Simulation summary

With HSE06 hybrid DFT, we obtain for an O vacancy near the interface of Hf₀.₅Zr₀.₅O₂/SiO₂ on the (001) surface of Si (interface 4 between the lower (001) face of Si and amorphous SiO₂, 2.2 Å into the SiO₂, 2 Si nearest neighbours) (remark: one site in one model; one charge is only metastable; a nearby site is lower; a lower state of another sort isn't counted; this method missed its lab check; includes rebonding) an offset ΔQ of the potential energy minima in the configuration coordinate diagram, +2/+1 of 7.1 amu^½ Å.
Calculations on Fe on Ga's site in β-Ga2O3 in C2/m (charge -1, spin 2, on the Ga site with 6 O at a mean 2.00 Å, about Cs symmetry, nucleus: Ga with 6 O at 1.89 to 2.11 Å, 3.04 Å from the atom with the most spin, mean of 2 alike) with PBEsol on HSE06 geometries (remark: rough, as it's sensitive to the k-mesh; the isotropic part lacks core polarization) yield a Fermi contact term for ⁶⁹Ga of -33.3 MHz and a dipolar hyperfine coupling T(⁶⁹Ga) (A∥ = A_iso + 2T) of 0.59 MHz.
With ωB97X-D3(BJ), we obtain for the saddle point for the gas-phase ZrF₄ + SiCl₄ → ZrClF₃ + SiCl₃F ligand-exchange reaction (reaction path with 2S+1 = 1) an imaginary-mode wavenumber (magnitude) of 63 1/cm, a d(Zr–Cl) of the additional bond between the reactants of 2.82 angstrom, a Mayer bond index of the additional Zr–Cl bond joining the two reactants of 0.30 and a Hirshfeld charge of the first reactant fragment of -0.10 e.
Calculations on polar orthorhombic (Pca21) HfO2 with Be on 3.12% of the cation sites and compensating vacancies on 1.56% of the O sites ((111) film at -2% biaxial strain, one quasi-random Hf31BeO63 cell) with r2SCAN+rVV10 yield a cell volume normalised by the number of cation sites of 32.29 Å3, a mean polar off-site displacement of the anion sublattice from fluorite of 0.285 angstrom and an average in-plane normal stress, (σ1 + σ2)/2, tension positive of -8.8 GPa.